Calculated properties

r2SCAN with spin–orbit coupling + Boltzmann transport with a constant mean free path run on molybdenum(IV) telluride (space group P2_1/m), at the r2SCAN equilibrium geometry, lattice constants ordered b < a < c (remark: the same calculation in r2SCAN missed its lab check; without dispersion, so weakly bound layers or chains may lie too far apart; its Fermi surface is small, so slight doping could change this greatly; so anisotropic that a polycrystal's value can lie far from the mean) finished: single-band carrier concentration at 295 K from the absolute value of the mean RH = 0.128 ×10²² cm⁻³, Hall mobility μH at 295 K per nanometer of mean free path = 2.87 cm²/Vs
harmonic transition-state theory on rev-vdW-DF2 run on SiH3I* dissociation to SiH2I* and H* on C54-phase TiSi2(131) with mixed Si/Ti termination (indexed with a < b < c) (remark: this method missed its lab check on barriers; it probably has a faster way to split) finished: base-10 logarithm of the forward reaction rate constant in s⁻¹ at 200 °C = 13.0, base-10 logarithm of the forward reaction rate constant in s⁻¹ at 300 °C = 13.1, base-10 logarithm of the forward reaction rate constant in s⁻¹ at 400 °C = 13.1, log10 kb (s⁻¹ per site, unit coverages) at 300 °C = 8.5, log10 of the probability of reaction per surface impingement from the gas at 300 °C = 0.0
ωB97M-V//r2SCAN+rVV10 run on otherwise hydrogen-covered silicon (001)-(2×1) surface, reaction BH2* + H* → BH* + H2(g) (elimination from an adsorbed fragment; the group's H leaves with the other site's H) at the two atoms of one dimer (Si-BH2 and Si-H), surface supercell of 2.36 nm² (remark: not checked against measurements; the path's product lies well above the lowest) finished: reaction energy to the separated products = 2.39 eV, reaction energy to the adsorbed products, before desorption = 2.33 eV, energy needed to release the adsorbed product into the gas phase = 0.06 eV
LAK on r2SCAN geometries run on amorphous multicomponent oxide with In, Ga and Zn cations in a mole ratio of 1:4:1, O atom (bonded to 2 In and 2 Ga; 2.46 Å from the defect) at an O vacancy (charge 0; the missing O was bonded to 1 In and 2 Ga; nearest metals Ga at 1.3 Å, Ga at 1.7 Å, In at 2.5 Å, Ga at 3.1 Å and Ga at 3.4 Å) (remark: such values missed their lab check; a learned potential made the glass) finished: ¹⁷O quadrupolar coupling constant C_Q = -2.26 MHz
r2SCAN-D4//ωB97X-D3(BJ) run on gas-phase electron-impact dissociative ionization e + RuF(NH2) → Ru(NH2)⁺ + F + 2e (remark: not checked against measurements) finished: thermochemical threshold at 0 K = 12.42 eV
r2SCAN+rVV10 run on PhSH adsorbed on bare Cu(111), coverage 1.14 × 10¹⁴ cm⁻², molecular state finished: shortest bond from adsorbate S to surface Cu = 2.37 angstrom, largest S-C bond length change upon adsorption = 0.013 angstrom
LAK on r2SCAN geometries run on a-InGaZnO4 obtained at a quenching rate of 270 K ps⁻¹, O vacancy holding one H (charge 0; as H on metal; the missing O was bonded to 1 In, 1 Ga and 2 Zn; nearest metals Zn at 1.7 Å, In at 2.1 Å, Ga at 2.3 Å, Zn at 2.4 Å and In at 3.4 Å) (remark: not checked against measurements; a learned potential made the glass; it may ionize in a larger cell; this form is never the stable one in HSE06) finished: RMS field spread σB of the whole In, Ga and H EPR hyperfine pattern about its center of gravity = 189.5 mT, root-mean-square width of the entire electron spin resonance spectrum arising from indium, gallium and hydrogen hyperfine interactions (neglecting the nucleus that broadens it most) = 62.3 mT, spin delocalization (participation ratio, fraction of the ~170-atom cell) = 0.053
DD-r2SCAN run on Si2N2O (space group Cmc21), Cu on Si's site, in its lowest form at each charge (remark: not checked against measurements) finished: relaxation volume in charge state -1 with the Fermi level at the valence band maximum = 8.1 Å^3, Ω_rel for q = -1 with EF at the conduction-band minimum = -2.0 Å^3